Computed values

SOCl2 adsorbed on bare Ir(111) (coverage 0.98 per nm², reacted: split into SO (on Ir) and 2 × Cl (on Ir), 2 S-Cl bonds opened) was studied in rev-vdW-DF2, where its closest bonding distance of adsorbate S to surface Ir equals 2.30 Å.